Computed values

crystal & symmetry & theory & unit-cell parameter a [Å] & lattice parameter b [Å] & c-axis lattice parameter [Å] & conventional-cell β [deg] \\
\hline
monoclinic Zn$_4$BiVO$_8$ & C2/m, No. 12 & PBE+U & 10.83 & 6.127 & 6.380 & 126.0 \\